Simulation summary

TASK predicts that near-interface Si_Al in an a-Al2O3/a-SiO2 stack (within a-Al2O3, 1.0 Å beyond interface 2, first shell of 4 O) (remark: one site in one model; a metastable level in HSE06; the glass itself may hold the carrier; the same calculation in HSE06 missed its lab check) has a transition level above valence band of amorphous Al2O3 (+1/0) of 5.69 eV.